PET-OMAD-S (machine-learned potential) predicts that the (110) facet of Ru2AlSi (#123) (d_slab = 4.1 Å) has a surface energy of 2.3 J/m2.
GGA-PBEsol predicts that the (10-10) surface of TiNiGa (P-62m) (11.6 Å film) has a surface energy of 2.4 J/m2.
MACE-MPA-0 (machine-learned potential) predicts that the (11-20) facet of Ba2MgSn6 (#164) (d_slab = 6.9 Å) has a surface energy of 0.4 J/m2.
HSE12s+SOC predicts that the (110) facet of K5AuCl4 (#12) (d_slab = 12.6 Å) (remark: doubtful: it includes the strain energy of another functional's geometry) has a surface energy of 0.3 J/m2.
GGA-PBEsol gives the (111) facet of Sc6Sn2O (#225) (d_slab = 5.1 Å) a surface energy of 1.3 J/m2.
SevenNet-l3i5 (machine-learned potential) predicts that the (100) surface of Mg2ZnO3 (P4/nmm) (9.0 Å film) has a surface energy of 1.8 J/m2.
rVV10 predicts that the (100) surface of Sc2SnO2 (I4/mmm) (3.6 Å film) has a surface energy of 1.0 J/m2.
mBEEF gives the (100) facet of NpPd2Ge2 (#139) (d_slab = 4.1 Å) (remark: doubtful: it includes the strain energy of another functional's geometry) a surface energy of 1.2 J/m2.
WC predicts that the (110) facet of La2AgCu (#26) (d_slab = 7.3 Å) (remark: doubtful: it includes the strain energy of another functional's geometry) has a surface energy of 1.3 J/m2.
rev-vdW-DF2 gives the (110) facet of PdCuZnAl (#216) (d_slab = 10.6 Å) (remark: doubtful: it includes the strain energy of another functional's geometry) a surface energy of 1.4 J/m2.
r2SCAN+D4 gives the (001) facet of BaAgI3 (#12) (d_slab = 20.3 Å) a surface energy of 0.2 J/m2.
BEEF-vdW predicts that the (100) surface of Hf2MoZn2 (Cmmm) (7.3 Å film) (remark: doubtful: it includes the strain energy of another functional's geometry) has a surface energy of 1.8 J/m2.